DFT results

compound; system; theory; remark; result
antipolar Pbca-ZrO2 with 9.38% of the host cations replaced by silicon; cell and ions relaxed to zero stress, single Zr29Si3O64 SQS cell; r2SCAN+rVV10; -; "mean q_B(Si) 3.28 e; mean q_B(Zr) 2.69 e; mean q_B(O) -1.37 e"
Pca2₁ ZrO2 with 3.12% Si on the cation sites; cell and ions relaxed to zero stress, single Zr31SiO64 SQS cell; r2SCAN+rVV10; -; "mean q_B(Si) 3.28 e; mean q_B(Zr) 2.69 e; mean q_B(O) -1.35 e"
m-phase ZrO2 (P21/c) with a silicon content of 12.5% of all cations; cell and ions relaxed to zero stress, single Zr28Si4O64 SQS cell; r2SCAN+rVV10; "the monoclinic phase is strongly distorted; a more distorted form of the stress-free monoclinic phase is lower"; "mean q_B(Si) 3.30 e; mean q_B(Zr) 2.69 e; mean q_B(O) -1.38 e"
P42/nmc tetragonal HfO2 containing 6.25% silicon on the metal sites; coherent with the (111) plane of the polar phase at +3% biaxial strain, in its own most stable orientation, one SQS supercell (Hf30Si2O64); r2SCAN+rVV10; the tetragonal cell is distorted, and is tetragonal only on average; "mean q_B(Si) 3.31 e; mean q_B(Hf) 2.73 e; mean q_B(O) -1.39 e"
Pca2₁ HfO2 with 9.38% Si on the cation sites; cell and ions relaxed to zero stress, single Hf29Si3O64 SQS cell; r2SCAN+rVV10; the polar phase is strongly distorted; "mean q_B(Si) 3.31 e; mean q_B(Hf) 2.73 e; mean q_B(O) -1.39 e"
tetragonal (P42/nmc) HfO2 with Si on 6.25% of the cation sites and Ce on 6.25% of the cation sites; stress-free, one quasi-random Hf28Si2Ce2O64 cell; r2SCAN+rVV10; the tetragonal cell is distorted, and is tetragonal only on average; "mean q_B(Si) 3.32 e; mean q_B(Hf) 2.74 e; mean q_B(Ce) 2.43 e; mean q_B(O) -1.38 e"
P42/nmc tetragonal ZrO2 containing 6.25% silicon on the metal sites; coherent with the (001) plane of the polar phase at -1% biaxial strain, in its own most stable orientation, one SQS supercell (Zr30Si2O64); r2SCAN+rVV10; the tetragonal cell is distorted, and is tetragonal only on average; "mean q_B(Si) 3.31 e; mean q_B(Zr) 2.69 e; mean q_B(O) -1.37 e"
tetragonal (P42/nmc) Hf0.5Zr0.5O2 with Si on 6.25% of the cation sites; clamped to the polar phase's (111) plane at -3% biaxial strain, in its own lowest orientation, one quasi-random Hf15Zr15Si2O64 cell; r2SCAN+rVV10; the tetragonal cell is distorted, and is tetragonal only on average; "mean q_B(Si) 3.31 e; mean q_B(Hf) 2.73 e; mean q_B(Zr) 2.69 e; mean q_B(O) -1.37 e"
Si/Ce co-doped tetragonal ZrO2 (P42/nmc) with 6.25% Si and 6.25% Ce on the cation sites; cell and ions relaxed to zero stress, single Zr28Si2Ce2O64 SQS cell; r2SCAN+rVV10; the tetragonal cell is distorted, and is tetragonal only on average; "mean q_B(Si) 3.31 e; mean q_B(Zr) 2.70 e; mean q_B(Ce) 2.43 e; mean q_B(O) -1.36 e"
monoclinic (P21/c) Hf0.5Zr0.5O2 with Si on 3.12% of the cation sites and uncompensated vacancies on 3.12% of the O sites; stress-free, one quasi-random Zr16Hf15SiO62 cell; r2SCAN+rVV10; -; "mean q_B(Si) 1.95 e; mean q_B(Hf) 2.71 e; mean q_B(Zr) 2.60 e; mean q_B(O) -1.36 e"
Pca2₁ HfO2 with 3.12% Si on the cation sites; cell and ions relaxed to zero stress, single Hf31SiO64 SQS cell; r2SCAN+rVV10; -; "mean q_B(Si) 3.29 e; mean q_B(Hf) 2.73 e; mean q_B(O) -1.37 e"
polar orthorhombic (Pca21) Hf0.5Zr0.5O2 with Si on 3.12% of the cation sites; stress-free, one quasi-random Zr16Hf15SiO64 cell; r2SCAN+rVV10; -; "mean q_B(Si) 3.27 e; mean q_B(Hf) 2.73 e; mean q_B(Zr) 2.69 e; mean q_B(O) -1.36 e"
HfO2 (Pbcn, No. 60) with Si substituting on 3.12% of the cation sites plus uncompensated vacancies on 1.56% of the O sublattice; cell and ions relaxed to zero stress, single Hf31SiO63 SQS cell; r2SCAN+rVV10; -; "mean q_B(Si) 2.00 e; mean q_B(Hf) 2.73 e; mean q_B(O) -1.38 e"
m-phase ZrO2 (P21/c) with a silicon content of 18.8% of all cations; cell and ions relaxed to zero stress, single Zr26Si6O64 SQS cell; r2SCAN+rVV10; "the monoclinic phase is strongly distorted; a more distorted form of the stress-free monoclinic phase is lower"; "mean q_B(Si) 3.30 e; mean q_B(Zr) 2.68 e; mean q_B(O) -1.40 e"
m-phase HfO2 (P21/c) with a silicon content of 6.25% of all cations; cell and ions relaxed to zero stress, single Hf30Si2O64 SQS cell; r2SCAN+rVV10; -; "mean q_B(Si) 3.29 e; mean q_B(Hf) 2.72 e; mean q_B(O) -1.38 e"
monoclinic (P21/c) ZrO2 with Si on 6.25% of the cation sites and Ti on 6.25% of the cation sites; stress-free, one quasi-random Zr28Si2Ti2O64 cell; r2SCAN+rVV10; the monoclinic phase is strongly distorted; "mean q_B(Si) 3.30 e; mean q_B(Zr) 2.68 e; mean q_B(Ti) 2.35 e; mean q_B(O) -1.35 e"
Si-substituted HfO2 in the antipolar orthorhombic Pbca structure (6.25% of cation sites) with uncompensated vacancies on 1.56% of the O sublattice; cell and ions relaxed to zero stress, single Hf30Si2O63 SQS cell; r2SCAN+rVV10; -; "mean q_B(Si) 2.55 e; mean q_B(Hf) 2.73 e; mean q_B(O) -1.38 e"
antipolar orthorhombic (Pbca) Hf0.5Zr0.5O2 with Si on 9.38% of the cation sites; stress-free, one quasi-random Zr15Hf14Si3O64 cell; r2SCAN+rVV10; -; "mean q_B(Si) 3.28 e; mean q_B(Hf) 2.73 e; mean q_B(Zr) 2.69 e; mean q_B(O) -1.38 e"
Si-substituted ZrO2 in the antipolar orthorhombic Pbca structure (6.25% of cation sites) with uncompensated vacancies on 1.56% of the O sublattice; cell and ions relaxed to zero stress, single Zr30Si2O63 SQS cell; r2SCAN+rVV10; -; "mean q_B(Si) 2.56 e; mean q_B(Zr) 2.69 e; mean q_B(O) -1.36 e"
polar orthorhombic (space group No. 29) Hf0.5Zr0.5O2 with Si on 6.25% of cation sites and uncompensated V_O on 1.56% of the O sublattice; cell and ions relaxed to zero stress, single Hf15Zr15Si2O63 SQS cell; r2SCAN+rVV10; -; "mean q_B(Si) 2.68 e; mean q_B(Hf) 2.73 e; mean q_B(Zr) 2.67 e; mean q_B(O) -1.37 e"
random diamond-cubic Si0.833Ge0.167 alloy; -; r²SCAN; -; "mean Bader charge on silicon atoms 0.06 e; mean Bader charge on germanium atoms -0.32 e"
HfO2 (polar orthorhombic, No. 29) doped with Si and Sn on 3.12% and 3.12% of the cation sites respectively; cell and ions relaxed to zero stress, single Hf30SiSnO64 SQS cell; r2SCAN+rVV10; -; "mean q_B(Si) 3.29 e; mean q_B(Hf) 2.73 e; mean q_B(Sn) 2.60 e; mean q_B(O) -1.37 e"